DFT results

We ran LDA+U, by the generalised Bloch theorem on NiFe2O4 [I212121] and found that its GBT spin-spiral energy gain ΔE vs. the lowest collinear state is 8.7 meV per magnetic atom.